Simulation summary

Compound  Space group  Theory  Remark  Result
cubic Laves phase ZrV₂  -  r²SCAN, for the best-conducting or the mean polarisation  above a zero of ε1 at 1.19 eV that is too damped to count  energy of the lowest plasmon for the best-conducting or the mean polarisation 9.67 eV
Na₂CoScO₄  P2/m, No. 10  HSE06  -  theoretical band gap 3.78 eV